Calculated properties

Crystal	Symmetry	Case	Functional	Remark	Result
Al4Cu2NiRu	Amm2	-	HSE06 hybrid DFT	-	DOS within ~0.4 eV of EF 0.228 states/eV per atom
NbTi5C3	C2/m	-	HSE06 hybrid DFT	-	DOS within ~0.4 eV of EF 0.398 states/eV per atom
AlPd14Nb	P4/mmm	neutral Nb antisite on the Pd site (NbPd) (site 1 of 5), 32-atom cell	r²SCAN+SOC	-	DOS within ~0.4 eV of EF 0.765 states/eV per atom
ScCu2Al3	P6/mmm	Hf substituting for Sc, 25% Hf	r²SCAN+SOC	doubtful: the k-mesh, or the interpolation on it, may be too coarse	DOS within ~0.4 eV of EF 0.289 states/eV per atom
Al4CuNi2Co	R-3m	Fe on the Ni site (FeNi), 1 in 8	GGA-PBEsol	-	DOS within ~0.4 eV of EF 0.400 states/eV per atom
indium antimonide	Cmcm	Ga on the In site (GaIn) (site 1 of 2), 16.7% Ga	GGA-PBEsol	doubtful: it relaxed to a cell whose proportions differ from the given one's by over 8%	DOS within ~0.4 eV of EF 0.408 states/eV per atom
Hf5Te4	I4/m	Y on the Hf site (YHf) (12-fold site), 20% Y	AM05	-	DOS within ~0.4 eV of EF 0.732 states/eV per atom
tricobalt nitride	P6322	H on the N site (HN), 1 in 6	MS1	-	DOS within ~0.4 eV of EF 0.500 states/eV per atom; spin polarization around the Fermi energy -22.73 %; total magnetic moment per cell 23.94 μB; largest local spin magnetic moment μ_spin 1.598 μB